1. the gas-phase abstraction Ru(EtCp)(dmpd) + CH3 → Ru(cyclo[C(CHCH3)CHCHCHCH])(dmpd) + CH4, dmpd: 2,4-dimethylpentadienyl: PW6B95-D3(BJ)//ωB97X-D3(BJ) (remark: the same calculation in ωB97M-V missed its lab check on transition metals' reaction enthalpies) heat of reaction ΔH at 298 K -71.5 kJ mol⁻¹
2. gas-phase reaction SnH3(NEt2) → SnH2 + HNEt2: PBE0-D3(BJ) (remark: not checked against measurements) heat of reaction at 298 K (ΔH, negative if exothermic) 63.4 kJ mol⁻¹, ΔrS(298 K, 1 bar) 153 J/(mol K)